DFT-HSE06 run on RbSO4F (No. 2) finished: calculated minimum direct band gap = 5.22 eV, calculated E_g^SOC = 5.22 eV
r2SCAN+rVV10 run on La4RuSe3 (No. 13) finished: V/N = 28 Å^3/atom
DFT-r2SCAN run on BaSrGa2Ge2 (No. 194) finished: ħω_p = 3.21 eV, √⟨v_F²⟩ = 5.21 ×10⁵ m/s, resistivity–mean free path product (ρλ) = 25.9 ×10⁻¹⁶ Ω m², smallest intraband plasma frequency = 3.08 eV, maximum plasma frequency = 3.45 eV, ρλ product along the best axis = 25.1 ×10⁻¹⁶ Ω m²
DFT-r2SCAN run on MnCoGe (No. 189) finished: real dielectric function ε_1(633 nm) = 8.7, imaginary part of the dielectric function at 633 nm = 28
DFT-r2SCAN run on NdMnPO (No. 129) finished: EFG tensor eigenvalue V_zz for Mn = 3.02 ×10²¹ V/m², Mn quadrupolar asymmetry parameter η_Q = 0.00, Mn quadrupolar coupling constant C_Q (absolute value) = 24.1 MHz, highest zero-field quadrupole resonance frequency of the Mn nuclei = 7.23 MHz, EFG tensor eigenvalue V_zz for P = -1.90 ×10²¹ V/m², P quadrupolar asymmetry parameter η_Q = 0.00
r2SCAN+rVV10 run on C4H7LiO6 (No. 14) finished: elastic shear modulus = 10.2 GPa, modulus of elasticity = 26.5 GPa, Poisson ratio = 0.29, volumetric mass density = 1.69 g/cm^3, modulus of hydrostatic compression = 18.8 GPa, elastic anisotropy (universal index) = 2.4
DFT-r2SCAN run on ZrNi5P2 (Immm) finished: real dielectric function ε_1(633 nm) = -1.9, imaginary part of the dielectric function at 633 nm = 18
DFT-r2SCAN run on Zr2Pt3Zn (No. 99) finished: absorption cross section per unit volume of a small sphere in water from 400 to 700 nm = 9.3 μm²/μm³, absorption cross section per unit volume of a small sphere in water from 700 to 1350 nm = 5.1 μm²/μm³
DFT-r2SCAN run on MgHfF6 (No. 148) finished: EFG tensor eigenvalue V_zz for Mg = -0.025 ×10²¹ V/m², Mg quadrupolar asymmetry parameter η_Q = 0.00, Mg quadrupolar coupling constant C_Q (absolute value) = 0.119 MHz, highest zero-field quadrupole resonance frequency of the Mg nuclei = 0.036 MHz, EFG tensor eigenvalue V_zz for Hf = -0.34 ×10²¹ V/m², Hf quadrupolar asymmetry parameter η_Q = 0.00
r2SCAN+U shifted to the HSE06 gap run on CsScVF6 (No. 74) finished: refractive index in the long-wavelength limit = 1.50, high-frequency dielectric constant ε_∞ = 2.26, real refractive index (589 nm) = 1.52, birefringence in the long-wavelength limit = 0.027, birefringence (λ = 589 nm) = 0.034, V-number = 26
DFT-r2SCAN run on cobalt(III) selenide (No. 167) finished: number of 3d electrons per cobalt atom in filled states = 7.8, occupied Co 3d band center relative to the Fermi level = -2.11 eV, number of 4p electrons per selenium atom in filled states = 4.4, occupied Se 4p band center relative to the Fermi level = -4.13 eV
r2SCAN+SOC run on SrAu2SiTe4 (No. 23) finished: valence-band spin splitting = 35 meV, valence-band spin-splitting constant = 0.56 eV Å, CB spin splitting = 0.00 meV, conduction-band spin-splitting coefficient α = 0.11 eV Å
DFT-r2SCAN run on LaY2Mg3 (P4/mmm) finished: reflectance at a wavelength of 450 nm = 56 %, reflectance at a wavelength of 550 nm = 55 %, reflectance at a wavelength of 633 nm = 57 %, reflectance at a wavelength of 650 nm = 58 %
DFT-HSE06 run on Rb3TaF7 (Cm) finished: calculated minimum direct band gap = 1.97 eV
DFT-r2SCAN run on Ta6NbAl (No. 200) finished: interband part of Im ε(ω) at a photon energy of 0.5 eV = 119, interband part of Im ε(ω) at a photon energy of 0.75 eV = 91, interband part of Im ε(ω) at a photon energy of 1 eV = 77, interband part of Im ε(ω) at a photon energy of 1.25 eV = 51, interband part of Im ε(ω) at a photon energy of 1.5 eV = 39, interband part of Im ε(ω) at a photon energy of 2 eV = 28
DFT-r2SCAN run on hexagonal divanadium nitride finished: number of 3d electrons per vanadium atom in filled states = 3.8, occupied V 3d band center relative to the Fermi level = -2.50 eV, number of 2p electrons per nitrogen atom in filled states = 4.1, occupied N 2p band center relative to the Fermi level = -6.44 eV